Calculated properties

Task: estimate the r2SCAN+D4 result for C12H12Br2Cl2CuN2 (#2) (-1.5% biaxial strain parallel to (001)).
Answer: net spin moment 0.03 μB/atom

Q: What does MACE-MPA-0 (machine-learned potential) give for AuNi8RhV2 (#115)?
A: The elastic stiffness c44 is 103.9 GPa, the VRH Poisson's ratio is 0.312, the longitudinal wave velocity of the polycrystalline aggregate is 5.928 km s⁻¹, the polycrystalline transverse sound velocity is 3.099 km s⁻¹ and the θ_D from the mean sound velocity is 448.4 K.

Q: What does DFT-PBEsol give for BiF6In (#148) (remark: doubtful: it relaxed to a cell whose proportions differ from the given one's by over 8%)?
A: The K_0 is 10 GPa.

Q: What does TASK give for hexagonal zinc telluride (#186) (-1.5% biaxial strain parallel to (11-20))?
A: The electron band mass is 0.22 m₀.
Experimentally, unstrained ZnTe (phase not stated) has an electron mass of 0.122 m_e (3.5 K, cyclotron resonance).

Task: estimate the vdW-DF2 result for ordered Hf0.5Zr0.5Al2 (#216).
Answer: V/N 18.3 Å³/atom

Task: estimate the DFT-PBEsol result for Cl3HgK (#221).
Answer: density of states N(E) averaged over approximately E_F ± 0.2 eV 0.133 states/eV per atom, VRH shear modulus G 9.58 GPa, Hill-averaged Young's modulus 26.30 GPa, elastic stiffness c11 55.00 GPa, elastic stiffness c12 24.10 GPa and elastic stiffness c44 6.89 GPa

Q: What does DFT-HSE06 give for Y2ScAlN4 (C2/m) (+2% uniaxial strain along [010], other dimensions held)?
A: The computed energy gap is 1.30 eV.

Q: What does GAM give for Ag2SSe3SiZn (#8)?
A: The computed energy gap is 0.50 eV.